Simulation summary

We ran vdW-DF2 on the (010) surface of Bi₂SSe₂ (space group Pnma, #62) (8.1 Å film) and found that its conduction band minimum below the vacuum level is 4.33 eV.

When a freestanding sheet of ZrSn₂S₄Se₂ (space group C2/m, #12) (1 layer) is calculated with BEEF-vdW, the conduction band minimum below the vacuum level is 5.77 eV.

When a freestanding sheet of SnO₂ (tin dioxide) (space group P3̄m1, #164) (2 layers) is calculated with r2SCAN, the conduction band minimum below the vacuum level is 5.69 eV. As measured, SnO2 (P42/mnm) has an electron affinity of 4.8 eV.

When a freestanding sheet of Pb₂HgO₂Cl₂ (space group C2/m, #12) (2 layers) is calculated with LDA, the conduction band minimum below the vacuum level is 3.65 eV.

We ran PBEsol on S substituting for Se (site 1 of 3) in a sheet of W2Se3Te (16.7% S) (remark: doubtful) and found that its conduction band minimum below the vacuum level is 5.08 eV.

When the (110) surface of La₃CuO₆ (space group P2/m, #10) (6.3 Å film) is calculated with r2SCAN+D3(BJ)-ATM, the conduction band minimum below the vacuum level is 4.03 eV.

We ran PBEsol on the (110) surface of Fr2NaAsBr6 (space group Fm-3m) (11.7 Å film) and found that its conduction band minimum below the vacuum level is 3.72 eV.

When the (100) surface of CsAlH₂ (space group Cmcm, #63) (14.8 Å film) is calculated with r2SCAN+SOC, the conduction band minimum below the vacuum level is 1.73 eV.

When the (110) surface of MgSnN₂ (magnesium tin nitride) (space group I4̄2d, #122) (6.8 Å film) is calculated with HSE06, the conduction band minimum below the vacuum level is 3.93 eV.

We ran r2SCAN on the (010) surface of InAl₂P₂As (space group Cm, #8) (10.0 Å film) and found that its conduction band minimum below the vacuum level is 4.29 eV.

We ran vdW-DF3-opt1 on a substitutional tungsten impurity at the molybdenum site (W_Mo) in a sheet of Cu₂MoSe₄ (1 in 4) and found that its conduction band minimum below the vacuum level is 4.34 eV.

We ran rev-vdW-DF2 on a sheet of La2GeI2 (space group R-3m) (1 layer) and found that its conduction band minimum below the vacuum level is 4.62 eV.

When a freestanding sheet of HfTiS₂Se₂ (space group Pm, #6) (1 layer) is calculated with rVV10, the conduction band minimum below the vacuum level is 5.50 eV.

We ran r2SCAN on the (110) surface of silicon-III (4.7 Å film, hydrogen-capped) and found that its conduction band minimum below the vacuum level is 2.87 eV.

When the (100) surface of PtGaS (space group P2₁, #4) (11.0 Å film) is calculated with LDA, the conduction band minimum below the vacuum level is 5.26 eV.

When the (100) surface of NaO (sodium peroxide) (space group Immm, #71) (12.5 Å film) is calculated with MGGAC, the conduction band minimum below the vacuum level is 0.93 eV.

When the (010) surface of InAl₄As₃Sb₂ (space group Cm, #8) (6.3 Å film) is calculated with MS-B86bl, the conduction band minimum below the vacuum level is 4.76 eV.

We ran HSE06 on the (100) surface of ScTaO₄ (scandium tantalate) (space group Pmn2₁, #31) (7.8 Å film) and found that its conduction band minimum below the vacuum level is 2.36 eV.

We ran WC on the (11-20) surface of ScSH (space group P-6m2) (5.2 Å film) and found that its conduction band minimum below the vacuum level is 3.59 eV.

When a freestanding sheet of Mg₂MnCl₆ is calculated with LDA, the conduction band minimum below the vacuum level is 5.00 eV.

When the (11-20) surface of HgZn3Se4 (space group P3m1) (8.1 Å film) is calculated with HISS, the conduction band minimum below the vacuum level is 3.80 eV.

When a freestanding sheet of ScOBr (scandium oxybromide) (space group Pmmn, #59) (1 layer) is calculated with r2SCAN+D3(BJ)-ATM, the conduction band minimum below the vacuum level is 3.86 eV.

We ran LDA on the (112̄0) surface of RbAlSbH (space group R3m, #160) (4.4 Å film) and found that its conduction band minimum below the vacuum level is 2.22 eV.

When the (001) surface of CaSe₂O₅ (calcium diselenite) (space group C2/c, #15) (10.7 Å film) is calculated with PBEsol, the conduction band minimum below the vacuum level is 3.24 eV.